compound	symmetry	method	formation energy per atom [eV/atom]
Ru2Al3	#139	r2SCAN	-0.8